Q: What does DFT (LDA) give for tetragonal PbSiC₂ (space group #115)?
A: The frequency of the lowest Γ-point optical mode (negative values denote imaginary frequencies) is 194.7 cm⁻¹.

Task: estimate the DFT (PBEsol) result for SrBiO2I (space group Cmcm) (-0.5% biaxial strain in the (010) plane).
Answer: frequency of the lowest Γ-point optical mode (negative values denote imaginary frequencies) 55.85 cm⁻¹, ε∞ (isotropic average) 5.070 and directionally averaged long-wavelength refractive index 2.252

Q: What does DFT (PBEsol) give for cubic Re₃MoO₁₂ (space group #229)?
A: The frequency of the lowest Γ-point optical mode (negative values denote imaginary frequencies) is 51.75 cm⁻¹.

Q: What does DFT (PBE) give for NaSn2 (space group Fmmm)?
A: The frequency of the lowest Γ-point optical mode (negative values denote imaginary frequencies) is 29.19 cm⁻¹.

Q: What does DFT (PBEsol) give for wurtzite InP (space group #186) (uniaxial strain ε = +1.6% along [11̄00])?
A: The frequency of the lowest Γ-point optical mode (negative values denote imaginary frequencies) is 51.93 cm⁻¹.

Task: estimate the PET-MAD-S 1.6 (machine-learned potential) result for CdHgSeTe (space group R3m).
Answer: frequency of the lowest Γ-point optical mode (negative values denote imaginary frequencies) 24.97 cm⁻¹

Task: estimate the Tersoff (force field) result for wurtzite GaAs (space group P63mc) (-1% biaxial strain in the (10-10) plane).
Answer: frequency of the lowest Γ-point optical mode (negative values denote imaginary frequencies) 96.69 cm⁻¹

Q: What does PET-OMat-S (machine-learned potential) give for orthorhombic PbGe₃ (space group #63) (at the lattice parameters of SnGe₃)?
A: The frequency of the lowest Γ-point optical mode (negative values denote imaginary frequencies) is 22.94 cm⁻¹.

Q: What does DFT (PBE) give for trigonal MnCo₂ (space group #164)?
A: The frequency of the lowest Γ-point optical mode (negative values denote imaginary frequencies) is 119.6 cm⁻¹.

Q: What does PBE+D3(BJ) give for P-AuBr ((001) biaxial strain, ε = -1.6%)?
A: The frequency of the lowest Γ-point optical mode (negative values denote imaginary frequencies) is 21.34 cm⁻¹, the ε∞ (isotropic average) is 6.624 and the directionally averaged long-wavelength refractive index is 2.574.

Q: What does PET-OMat-S (machine-learned potential) give for monoclinic Mn₃CoB₄ (space group #6)?
A: The frequency of the lowest Γ-point optical mode (negative values denote imaginary frequencies) is 203.4 cm⁻¹.

Q: What does DFT (PBEsol) give for tetragonal Ca₂ZrTiO₆ (space group #123)?
A: The frequency of the lowest Γ-point optical mode (negative values denote imaginary frequencies) is -216.8 cm⁻¹.

Task: estimate the DFT (PBEsol) result for tetragonal PtAl₂ (space group #123).
Answer: frequency of the lowest Γ-point optical mode (negative values denote imaginary frequencies) 137.5 cm⁻¹

Q: What does PET-MAD-S 1.6 (machine-learned potential) give for tetragonal W₂MoTi₃Si₃ (space group #107)?
A: The frequency of the lowest Γ-point optical mode (negative values denote imaginary frequencies) is 66.27 cm⁻¹.

Q: What does PET-MAD-S 1.6 (machine-learned potential) give for a sheet of Ge2SSe (+1% biaxial strain in its plane) (remark: doubtful: it relaxed to a cell whose proportions differ from the given one's by over 8%)?
A: The frequency of the lowest Γ-point optical mode (negative values denote imaginary frequencies) is 39.77 cm⁻¹.

Task: estimate the PET-OMAD-S (machine-learned potential) result for hexagonal TiSiO₄ (space group #187) (uniaxial strain ε = +1% along [11̄00]).
Answer: frequency of the lowest Γ-point optical mode (negative values denote imaginary frequencies) 10.03 cm⁻¹

Q: What does PET-OMat-S (machine-learned potential) give for cubic HfPd₅ (space group #216)?
A: The frequency of the lowest Γ-point optical mode (negative values denote imaginary frequencies) is -55.05 cm⁻¹.

Q: What does DFT (PBEsol) give for orthorhombic SnSi₃C₄ (space group #38) (uniaxial strain ε = +1.6% along [100])?
A: The frequency of the lowest Γ-point optical mode (negative values denote imaginary frequencies) is 153.8 cm⁻¹.

Task: estimate the DFT (PBEsol) result for cubic TiO₂ (space group #225) (at the lattice parameters of ZrO₂).
Answer: frequency of the lowest Γ-point optical mode (negative values denote imaginary frequencies) -255.8 cm⁻¹

Q: What does PBEsol+D3(BJ) give for tetragonal PbSnO₂ (space group #99)?
A: The frequency of the lowest Γ-point optical mode (negative values denote imaginary frequencies) is 104.5 cm⁻¹.

Q: What does revPBE give for tetragonal WSi2 (space group I4/mmm)?
A: The frequency of the lowest Γ-point optical mode (negative values denote imaginary frequencies) is 257.0 cm⁻¹.

Q: What does PBE+D3(BJ) give for hexagonal WS₂ (space group #194) (+2% uniaxial deformation along [112̄0], cell otherwise fixed)?
A: The frequency of the lowest Γ-point optical mode (negative values denote imaginary frequencies) is 27.41 cm⁻¹.

Task: estimate the PET-MAD-S 1.6 (machine-learned potential) result for 1T-RhTe2 (space group P-3m1) (-1.2% biaxial strain in the (0001) plane).
Answer: frequency of the lowest Γ-point optical mode (negative values denote imaginary frequencies) 107.7 cm⁻¹

Q: What does DFT (LDA) give for alpha-MoSi₂ (space group #139)?
A: The frequency of the lowest Γ-point optical mode (negative values denote imaginary frequencies) is 279.7 cm⁻¹.

Task: estimate the DFT (PBEsol) result for SrAl2Si2 (space group P-3m1) (+1% uniaxial strain along [0001]).
Answer: frequency of the lowest Γ-point optical mode (negative values denote imaginary frequencies) 107.0 cm⁻¹

Task: estimate the CHGNet 0.3.0 (machine-learned potential) result for a free-standing 2D crystal of GaS (biaxially strained in plane by +1.5%).
Answer: frequency of the lowest Γ-point optical mode (negative values denote imaginary frequencies) 28.55 cm⁻¹

Task: estimate the DFT (r2SCAN) result for HgZnS2 (space group P63mc) (+1.6% uniaxial strain along [11-20]).
Answer: frequency of the lowest Γ-point optical mode (negative values denote imaginary frequencies) 23.47 cm⁻¹

Task: estimate the DFT (PBEsol) result for tetragonal CdHgSe₂ (space group #115) ((001) biaxial strain, ε = -4.5%).
Answer: frequency of the lowest Γ-point optical mode (negative values denote imaginary frequencies) 20.42 cm⁻¹

Q: What does optB88-vdW give for bulk Janus 3R-MoSSe ((0001) biaxial strain, ε = -1%)?
A: The frequency of the lowest Γ-point optical mode (negative values denote imaginary frequencies) is 199.1 cm⁻¹.

Task: estimate the MACE-MPA-0 (machine-learned potential) result for PdCo3Ge2Si2 (space group Pm).
Answer: frequency of the lowest Γ-point optical mode (negative values denote imaginary frequencies) 115.0 cm⁻¹

Q: What does Tersoff (force field) give for trigonal GeSi₃ (space group #156) ((0001) biaxial strain, ε = -1.5%)?
A: The frequency of the lowest Γ-point optical mode (negative values denote imaginary frequencies) is 147.8 cm⁻¹.

Q: What does DFT (PBE) give for TaWMoN3 (space group R3)?
A: The frequency of the lowest Γ-point optical mode (negative values denote imaginary frequencies) is 154.0 cm⁻¹.